Computed values

Calculations on crystalline GaSb (F-43m) containing 6.25 Ge_Ga impurities per hundred Ga sites (1.1×10²¹ cm⁻³) (periodic doping, neutral charge state, lattice vectors held at pristine r2SCAN+rVV10 values, SOC off) with HSE06 on r2SCAN geometries (remark: this method missed its lab check) yield a calculated band-gap change ΔEg for jellium electron doping of the pure host to the same carrier concentration of -0.010 eV.

Calculations on InAlP2 (P-4m2) with Mg on 3.12% of the In sites (3.4×10²⁰ cm⁻³) (ordered alloy, periodic array of neutral dopants, at the undoped r2SCAN lattice, no spin-orbit coupling) with LAK on r2SCAN geometries (remark: the same calculation in HSE06 missed its lab check) yield a calculated hole-induced band gap change in the pristine host (jellium model, equal carrier density) of 0.012 eV, a m*h,opt of the undoped host at matched carrier density with jellium compensation of 0.637 m_e and a bare plasma frequency ωp of the pristine host at equal hole density in a uniform neutralising background of 0.858 eV.

Calculations on zinc-doped AlSb (F-43m) with a dopant concentration of 5.4×10²⁰ atoms/cm³ (3.12% of the aluminum replaced) (periodic doping, neutral charge state, lattice vectors held at pristine r2SCAN+rVV10 values, SOC off) with HSE06 on r2SCAN geometries (remark: this method missed its lab check) yield a calculated hole-induced band gap change in the pristine host (jellium model, equal carrier density) of 0.001 eV, a m*h,opt of the undoped host at matched carrier density with jellium compensation of 0.412 m_e and a bare plasma frequency ωp of the pristine host at equal hole density in a uniform neutralising background of 1.34 eV.

With LAK on r2SCAN geometries, we obtain for SiGe (space group F-43m) doped with 7.3×10²⁰ cm⁻³ V occupying 3.12% of the Ge sublattice (neutral dopants arranged periodically in an ordered alloy, fixed undoped r2SCAN cell, without spin-orbit interaction) (remark: the same calculation in HSE06 missed its lab check) a calculated hole-induced band gap change in the pristine host (jellium model, equal carrier density) of 0.015 eV, a m*h,opt of the undoped host at matched carrier density with jellium compensation of 0.335 m_e and a bare plasma frequency ωp of the pristine host at equal hole density in a uniform neutralising background of 1.74 eV.

With r²SCAN, we obtain for wurtzite CdS (P63mc) with an Br-for-S substitution level of 1.39%, 2.8×10²⁰ per cm³ (periodic doping, neutral charge state, lattice vectors held at pristine r2SCAN+rVV10 values, SOC off) (remark: the same calculation in HSE06 missed its lab check) a calculated band-gap change ΔEg for jellium electron doping of the pure host to the same carrier concentration of -0.008 eV, a shift of the absorption edge to higher energy in the dopant-free host with the same number of extra electrons in jellium of 0.762 eV, an optical effective mass of the undoped host with the same number of electrons added in a jellium background of 0.304 m_e and an unscreened plasma frequency of the undoped host with the same number of electrons in a jellium background of 1.12 eV.

With r²SCAN, we obtain for Ge (Fd-3m) with Cd on 0.781% of the Ge sites (3.4×10²⁰ cm⁻³) (periodic array of neutral dopants, at the undoped r2SCAN lattice, no spin-orbit coupling, conduction band edge taken at L) (remark: the same calculation in HSE06 missed its lab check; the band edge that is followed isn't the host's outermost in this method) a calculated hole-induced band gap change in the pristine host (jellium model, equal carrier density) of 0.008 eV.

With LAK on r2SCAN geometries, we obtain for crystalline GaP (F-43m) containing 6.25 Sn_Ga impurities per hundred Ga sites (1.5×10²¹ cm⁻³) (periodic charge-neutral doping, pristine r2SCAN lattice constants, SOC not included) (remark: the same calculation in HSE06 missed its lab check) a calculated band-gap change ΔEg for jellium electron doping of the pure host to the same carrier concentration of -0.001 eV.

Calculations on Zn2SnO4 (P4122) with Hf on 3.12% of the Zn sites (7.7×10²⁰ cm⁻³) (periodic array of neutral dopants, site beside 6 O, at the undoped r2SCAN lattice, no spin-orbit coupling) with TASK on r2SCAN geometries (remark: the same calculation in HSE06 missed its lab check) yield a calculated band-gap change ΔEg for jellium electron doping of the pure host to the same carrier concentration of -0.054 eV, a shift of the absorption edge to higher energy in the dopant-free host with the same number of extra electrons in jellium of 1.244 eV, an optical effective mass of the undoped host with the same number of electrons added in a jellium background of 0.482 m_e and an unscreened plasma frequency of the undoped host with the same number of electrons in a jellium background of 2.10 eV.

Calculations on crystalline germanium (Fd-3m) with 6.8×10²⁰ cm⁻³ of vanadium impurities occupying 1.56% of the lattice sites (periodic charge-neutral doping, pristine r2SCAN lattice constants, SOC not included, using the L-valley conduction band edge) with LAK on r2SCAN geometries (remark: the same calculation in HSE06 missed its lab check) yield a calculated hole-induced band gap change in the pristine host (jellium model, equal carrier density) of 0.003 eV, an upward shift of the absorption onset energy (pristine host, same hole density, uniform neutralising background) of 0.581 eV, a m*h,opt of the undoped host at matched carrier density with jellium compensation of 0.297 m_e and a bare plasma frequency ωp of the pristine host at equal hole density in a uniform neutralising background of 1.78 eV.

Calculations on germanium-doped BP (F-43m) with a dopant concentration of 6.7×10²⁰ atoms/cm³ (1.56% of the boron replaced) (periodic charge-neutral doping, pristine r2SCAN lattice constants, SOC not included) with r²SCAN (remark: the same calculation in HSE06 missed its lab check) yield a calculated band-gap change ΔEg for jellium electron doping of the pure host to the same carrier concentration of -0.005 eV, an optical effective mass of the undoped host with the same number of electrons added in a jellium background of 0.376 m_e and an unscreened plasma frequency of the undoped host with the same number of electrons in a jellium background of 1.57 eV.

With LAK on r2SCAN geometries, we obtain for substitutionally Hf-doped Zn₂SnO₄ (P₄₁₂₂) (6.25% of Zn sites, 1.5×10²¹ cm⁻³) (neutral dopants periodically arranged on sites of symmetry 2 with 6-fold oxygen coordination, undoped lattice constants from r2SCAN, SOC omitted) (remark: the same calculation in HSE06 missed its lab check; another form is close in energy, and other methods may prefer it) a calculated band-gap change ΔEg for jellium electron doping of the pure host to the same carrier concentration of -0.019 eV, a shift of the absorption edge to higher energy in the dopant-free host with the same number of extra electrons in jellium of 1.898 eV, an optical effective mass of the undoped host with the same number of electrons added in a jellium background of 0.570 m_e and an unscreened plasma frequency of the undoped host with the same number of electrons in a jellium background of 2.73 eV.

Calculations on ZnSe (F-43m) with P on 3.12% of the Se sites (6.9×10²⁰ cm⁻³) (periodic array of neutral dopants, at the undoped r2SCAN lattice, no spin-orbit coupling) with LAK on r2SCAN geometries (remark: the same calculation in HSE06 missed its lab check) yield a calculated hole-induced band gap change in the pristine host (jellium model, equal carrier density) of 0.013 eV, an upward shift of the absorption onset energy (pristine host, same hole density, uniform neutralising background) of 0.282 eV, a m*h,opt of the undoped host at matched carrier density with jellium compensation of 0.721 m_e and a bare plasma frequency ωp of the pristine host at equal hole density in a uniform neutralising background of 1.15 eV.

Calculations on In-site-doped In₂O₃ (Ia-3) with [Sb]/([Sb] + [In]) = 3.12% (9.5×10²⁰ cm⁻³) (neutral dopants periodically arranged on sites of symmetry -3 with 6-fold oxygen coordination, undoped lattice constants from r2SCAN, SOC omitted) with TASK on r2SCAN geometries (remark: the same calculation in HSE06 missed its lab check; another form is close in energy, and other methods may prefer it) yield a calculated band-gap change ΔEg for jellium electron doping of the pure host to the same carrier concentration of -0.107 eV, a shift of the absorption edge to higher energy in the dopant-free host with the same number of extra electrons in jellium of 1.535 eV, an optical effective mass of the undoped host with the same number of electrons added in a jellium background of 0.458 m_e and an unscreened plasma frequency of the undoped host with the same number of electrons in a jellium background of 2.40 eV.

Calculations on Te-site-doped 2H-MoTe₂ (P63/mmc) with an atomic ratio As/(Te + As) of 1% (2.6×10²⁰ cm⁻³) (bulk layered compound, periodic impurities in the neutral charge state, lattice vectors from r2SCAN+rVV10 before doping, SOC off) with TASK on r2SCAN+rVV10 geometries (remark: the same calculation in HSE06 missed its lab check) yield a calculated hole-induced band gap change in the pristine host (jellium model, equal carrier density) of 0.002 eV.

Calculations on AlAs (F-43m) with Se on 6.25% of the As sites (1.4×10²¹ cm⁻³) (periodic array of neutral dopants, at the undoped r2SCAN lattice, no spin-orbit coupling) with r²SCAN (remark: the same calculation in HSE06 missed its lab check) yield a calculated band-gap change ΔEg for jellium electron doping of the pure host to the same carrier concentration of -0.020 eV, an optical effective mass of the undoped host with the same number of electrons added in a jellium background of 0.438 m_e and an unscreened plasma frequency of the undoped host with the same number of electrons in a jellium background of 2.07 eV.

Calculations on Cl-doped cubic ZnS (F-43m) with 1.56% of the S sites substituted (4.0×10²⁰ cm⁻³) (periodic charge-neutral doping, pristine r2SCAN lattice constants, SOC not included) with LAK on r2SCAN geometries (remark: the same calculation in HSE06 missed its lab check) yield a calculated band-gap change ΔEg for jellium electron doping of the pure host to the same carrier concentration of -0.001 eV, a shift of the absorption edge to higher energy in the dopant-free host with the same number of extra electrons in jellium of 0.741 eV, an optical effective mass of the undoped host with the same number of electrons added in a jellium background of 0.375 m_e and an unscreened plasma frequency of the undoped host with the same number of electrons in a jellium background of 1.21 eV.